compound, symmetry, case, method, change of the cell's net moment with one Cd atom added [μB]
Zr4GaN3, P6_3/mmc, point defect Cd_i, r2SCAN, 0.00